Calculated properties

HSE06 predicts that Ba2SrPbTe2S2 (P2/m) (remark: doubtful: it includes the strain energy of another functional's geometry) has an energy of mixing from Ba2SrPbTe4 and Ba2SrPbS4 in the P2/m structure of 78.23 meV/atom.